Simulation summary

Calculations on L10 NiCu ((001)-plane biaxial strain: -2.4%, cell clamped out of plane) with r2SCAN yield a lowest optical phonon at the zone centre (negative if imaginary) of 209.6 cm⁻¹.
Calculations on AgTaO3 (silver tantalate) in R-3c with revTPSS yield a calculated smallest direct gap of 1.897 eV.
With r²SCAN+rVV10, we obtain for YMn2O4 in I41/a (remark: not the ground state; doubtful: it includes the strain energy of another functional's geometry) an energy relative to the C2/c structure of -97.62 meV/atom.
With PBE0@PBE, we obtain for NaSeH in Pbcm a calculated smallest direct gap of 4.016 eV.
Calculations on indium aluminum nitride (InAlN2) in P-4m2 with PBEsol yield a shear modulus (Hill average) of 78.81 GPa, a Young's modulus (Hill average) of 204.2 GPa, an elastic constant C11 of 303.8 GPa, an elastic constant C12 of 60.95 GPa and an elastic constant C13 of 136.4 GPa.
Calculations on the Na-Mg-Sc compound NaMg4Sc in F-43m (under uniaxial strain of +2.4% in the [111] direction) with PBEsol yield a lattice constant a of 8.447 Å, a density of 1.821 g/cm³, a mean distance to the nearest neighbour of 3.126 Å, a shortest distance from Sc to its first shell of neighbours of 3.471 Å, a longest distance from Sc to its first shell of neighbours of 3.720 Å and a mean transverse strain of -0.335 %.
Calculations on Ga2CO in P-6m2 with LDA (remark: without LO-TO splitting) yield a top optical phonon of 545 cm⁻¹.
With WC+SOC, we obtain for Te (tellurium) in Pm-3m a calculated band gap of 0.00 eV. Experiment gives Te (helical chains) a band gap of 0.33 eV.